Computed values

wurtzite GaN, defect pair of a substitutional Ge impurity at the Ga site and F at an interstitial site (Ge$_{Ga}$–F$_{i}$), charge +1, spin 1/2, about C1 symmetry, nucleus: Ga with 4 N at 1.94 to 2.00 Å, 1.94 Å from the atom with the most spin / PBEsol on HSE06 geometries (remark: this charge is never the stable one; the isotropic part lacks core polarization) / isotropic ⁶⁹Ga hyperfine coupling a -66.1 MHz / axial ⁶⁹Ga hyperfine coupling b (A∥ = a + 2b) -1.30 MHz